Computed values

Calculations on carbon solute at the Σ3[1-10](111) symmetrical tilt grain boundary in body-centered cubic molybdenum (one segregated atom for every 0.69 nm² of boundary) with RPBE (remark: only its sign in r2SCAN was checked against measurements) yield a ΔW$_{sep}$ per solute atom (Rice-Wang), solute at the most stable site of either fracture surface, negative for embrittlement of 0.82 eV.
Calculations on S impurity at the Σ9 (221)[1-10] symmetric tilt grain boundary in face-centered cubic Cu (one segregated atom for every 0.77 nm² of boundary) with GGA-PBEsol (remark: only its sign in r2SCAN was checked against measurements) yield a Rice-Wang embrittlement energy per solute atom, signed negative for embrittlers and positive for cohesion enhancers, solute not redistributed after cleavage of -1.35 eV.
With r²SCAN, we obtain for F at the [1-100](11-21) STGB in hcp Ru (tilt axis [1-100], boundary plane (11-21)) (one segregated atom for every 0.84 nm² of boundary) (remark: only its sign was checked against measurements; the host has moments that may be an artifact) a Rice-Wang embrittlement energy per solute atom, signed negative for embrittlers and positive for cohesion enhancers, solute not redistributed after cleavage of -4.39 eV and a solute-induced change in work of separation, without solute migration to a more stable surface site of -0.84 J m-2.